Computed values

a-Ga-Zn-O (cation ratio Ga:Zn = 1:5), H atom (neighbours Zn at 1.65 Å (which has 2 O), Zn at 1.73 Å (3 O); nearest O at 2.56 and 2.79 Å) at an O vacancy holding one H (charge 0; as H on metal; the missing O was bonded to 1 Ga and 2 Zn; nearest metals Zn at 1.6 Å, Ga at 1.9 Å, Zn at 1.9 Å, Zn at 3.1 Å and Zn at 3.5 Å) by r2SCAN (remark: not checked against measurements; a learned potential made the glass; it may ionize in a larger cell; this form is never the stable one in HSE06) -> ¹H isotropic hyperfine coupling constant 134 MHz, weakest principal hyperfine coupling to the hydrogen-1 nucleus 131 MHz, principal value of A(¹H) with the second-largest magnitude 134 MHz, A_max(¹H) (hyperfine principal value of largest magnitude) 138 MHz
glassy Ga2O3, H atom (neighbours Ga at 1.56 Å (which has 3 O); nearest O at 2.41 and 2.62 Å) at an O vacancy holding one H (charge 0; as H on metal; the missing O was bonded to 3 Ga; nearest metals Ga at 1.8 Å, Ga at 2.3 Å, Ga at 2.8 Å, Ga at 3.1 Å and Ga at 3.6 Å) by LAK on r2SCAN geometries (remark: not checked against measurements; a learned potential made the glass; this form is never the stable one in HSE06) -> ¹H isotropic hyperfine coupling constant 4.2 MHz, weakest principal hyperfine coupling to the hydrogen-1 nucleus 3.2 MHz, principal value of A(¹H) with the second-largest magnitude 3.4 MHz, A_max(¹H) (hyperfine principal value of largest magnitude) 6.0 MHz
a-Ga-Zn-O (cation ratio Ga:Zn = 5:1), H atom (neighbours Ga at 1.74 Å (which has 4 O), Zn at 1.74 Å (3 O); nearest O at 2.52 and 2.54 Å) at an O vacancy holding one H (charge 0; as H on metal; the missing O was bonded to 2 Ga and 2 Zn; nearest metals Zn at 1.8 Å, Ga at 1.9 Å, Ga at 2.0 Å, Zn at 2.2 Å and Ga at 3.3 Å) by HSE06 on r2SCAN geometries (remark: not checked against measurements; a learned potential made the glass; it may ionize in a larger cell; this form is never the stable one in HSE06) -> ¹H isotropic hyperfine coupling constant 100 MHz, weakest principal hyperfine coupling to the hydrogen-1 nucleus 93.0 MHz, principal value of A(¹H) with the second-largest magnitude 97.0 MHz, A_max(¹H) (hyperfine principal value of largest magnitude) 111 MHz
reduced-density amorphous InGaZnO4 (ρ = 5.24 g cm⁻³), H atom (neighbours Zn at 1.68 Å (which has 3 O), Zn at 1.68 Å (3 O); nearest O at 2.87 and 2.94 Å) at an O vacancy holding one H (charge 0; as H on metal; the missing O was bonded to 1 In and 2 Zn; nearest metals Zn at 1.6 Å, Zn at 2.0 Å, In at 2.1 Å, Zn at 3.8 Å and In at 4.0 Å) by HSE06 on r2SCAN geometries (remark: not checked against measurements; a learned potential made the glass; it may ionize in a larger cell; this form is never the stable one in HSE06) -> ¹H isotropic hyperfine coupling constant 99 MHz, weakest principal hyperfine coupling to the hydrogen-1 nucleus 93.0 MHz, principal value of A(¹H) with the second-largest magnitude 94.0 MHz, A_max(¹H) (hyperfine principal value of largest magnitude) 109 MHz
amorphous In-Ga-Zn-O (In:Ga:Zn = 1:1:4), H that isn't a hydroxyl's at an O vacancy holding one H (charge 0; with one electron trapped on metals) by HSE06 on r2SCAN geometries (remark: not checked against measurements; a learned potential made the glass; such forms are almost never the stable ones; most sites may ionize in a larger cell; some sites have a separate and much higher structure than the next lower charge's) -> average isotropic ¹H HFCC for 11 sites 69 MHz, ¹H hyperfine Fermi contact term (minimum over 11 sites) 5.0 MHz, highest isotropic hyperfine constant a_iso of ¹H across 11 sites 136 MHz, 1σ dispersion in the isotropic part of the ¹H hyperfine tensor over 11 sites 50 MHz, isotropic ¹H hyperfine coupling, mean over the 3 sites where it's bonded to 1 In and 1 Zn 81 MHz, a_iso(¹H), mean of 3 sites with 2 Zn bonded 75 MHz
amorphous In-Ga-Zn-O (In:Ga:Zn = 2:1:3), H atom (neighbours Zn at 1.66 Å (which has 2 O), In at 1.79 Å (5 O); nearest O at 2.62 and 2.64 Å) at an O vacancy with one H 3.0 Å away (charge 0; as H on metal; the missing O was bonded to 2 In and 2 Zn; the metals nearest to the vacant site are In at 1.8 Å, Zn at 2.1 Å, Zn at 2.1 Å, Zn at 2.5 Å and Zn at 3.4 Å) by r2SCAN (remark: not checked against measurements; a learned potential made the glass; the structure isn't a minimum in HSE06; this form is never the stable one in HSE06) -> ¹H isotropic hyperfine coupling constant 20.2 MHz, weakest principal hyperfine coupling to the hydrogen-1 nucleus 18.5 MHz, principal value of A(¹H) with the second-largest magnitude 18.9 MHz, A_max(¹H) (hyperfine principal value of largest magnitude) 23.0 MHz
a-In-Ga-O (cation ratio In:Ga = 1:2), H atom (neighbours Ga at 1.70 Å (which has 4 O), In at 1.83 Å (4 O); nearest O at 2.25 and 2.50 Å) at an O vacancy with one H 2.4 Å away (charge 0; as H on metal; the missing O was bonded to 2 In and 1 Ga; the metals nearest to the vacant site are Ga at 1.7 Å, In at 2.0 Å, In at 2.6 Å, In at 3.1 Å and Ga at 3.5 Å) by r2SCAN (remark: not checked against measurements; a learned potential made the glass; this form is never the stable one in HSE06) -> ¹H isotropic hyperfine coupling constant 24.7 MHz, weakest principal hyperfine coupling to the hydrogen-1 nucleus 23.0 MHz, principal value of A(¹H) with the second-largest magnitude 23.3 MHz, A_max(¹H) (hyperfine principal value of largest magnitude) 27.8 MHz
amorphous In-Ga-Zn-O (In:Ga:Zn = 1:3:2), H atom (neighbours Ga at 1.67 Å (which has 4 O), In at 2.12 Å (4 O); nearest O at 2.55 and 2.66 Å) at an O vacancy holding one H (charge 0; as H on metal; the missing O was bonded to 1 In and 2 Ga; nearest metals Ga at 1.7 Å, In at 2.2 Å, Ga at 2.8 Å, Ga at 2.8 Å and Ga at 3.3 Å) by r2SCAN (remark: not checked against measurements; a learned potential made the glass; this form is never the stable one in HSE06) -> ¹H isotropic hyperfine coupling constant 8.7 MHz, weakest principal hyperfine coupling to the hydrogen-1 nucleus 6.6 MHz, principal value of A(¹H) with the second-largest magnitude 6.7 MHz, A_max(¹H) (hyperfine principal value of largest magnitude) 12.7 MHz